Calculated properties

| formula | space group | case | functional | remark | average rate of phonon scattering by defects at 2 THz [ns⁻¹] | average rate of phonon scattering by defects at 3 THz [ns⁻¹] | average rate of phonon scattering by defects at 4 THz [ns⁻¹] | average rate of phonon scattering by defects at 6 THz [ns⁻¹] | average rate of phonon scattering by defects at 8 THz [ns⁻¹] | average rate of phonon scattering by defects at 12 THz [ns⁻¹] |
|---|---|---|---|---|---|---|---|---|---|---|
| 3C-SiC | F-43m | In on Si's site, charge -1, no free-carrier scattering, 1e20 defects/cm³ | HSE06 (partly with r2SCAN force constants) + T-matrix and Boltzmann transport | the same calculation in r2SCAN missed its lab check on dopants that give free carriers; the defect's scattering is probably a little low; from a small supercell, whose images affect the defect strongly | 1.1 | 13 | 280 | 110 | 68 | 70 |